Calculated properties

formula & space group & system & functional & bulk modulus K [GPa] \\
\hline
yttrium sesquitelluride (Y$_{2}$Te$_{3}$) & Fddd & - & r2SCAN+rVV10 & 35 \\
CaGe$_{3}$Ni$_{4}$ & P4/mmm & - & DFT-r2SCAN & 120 \\
AcMg2InSe5 & Cmc21 & - & r2SCAN+rVV10 & 58 \\
Mg$_{3}$Tm & R-3m & - & DFT-PBE & 41 \\
InNaP$_{2}$ & P2$_{1}$ & - & r2SCAN+rVV10 & 31 \\
SmRu2Si2 & I4/mmm & - & DFT-r2SCAN & 151 \\
caesium bismuthide (Cs$_{3}$Bi) & Fm-3m & - & r2SCAN+rVV10 & 12 \\
BLaPt$_{2}$ & P6$_{2}$22 & no spin & DFT-PBE & 129 \\
Ce$_{3}$PaSc$_{2}$ & I4$_{1}$/amd & - & DFT-r2SCAN & 44 \\
In$_{2}$NiSn & P-3m1 & - & DFT-r2SCAN & 74 \\
CsLaO$_{2}$ & P-3m1 & - & r2SCAN+rVV10 & 39 \\
CdFO$_{2}$Sb & Pnma & - & DFT-r2SCAN & 64 \\
Be$_{2}$BrI$_{3}$ & C2 & - & r2SCAN+rVV10 & 17 \\
RbBe2CN3 & Amm2 & - & r2SCAN+rVV10 & 78 \\
Zr6SnBAs & P-6 & - & DFT-r2SCAN & 130 \\
B$_{3}$Ta & R-3m & - & DFT-r2SCAN & 258 \\
InPbTi$_{8}$ & P4/m & - & DFT-r2SCAN & 109 \\
Al$_{2}$BeO$_{6}$Ti & P2$_{1}$ & - & DFT-r2SCAN & 214 \\
CoRhPt2Sn4 & P2/m & - & DFT-r2SCAN & 143 \\
Al$_{4}$C$_{9}$Nb$_{4}$Ti$_{2}$ & R-3m & - & DFT-r2SCAN & 240 \\
B$_{2}$Ir$_{3}$Y & P6/mmm & - & DFT-r2SCAN & 264 \\
AuNa$_{3}$Se$_{2}$ & R-3c & - & DFT-r2SCAN & 27 \\
HfO$_{8}$W$_{3}$ & Pm & no spin & DFT-r2SCAN & 211 \\
Sr3Ge2O7 & I4/mmm & - & DFT-PBE & 130 \\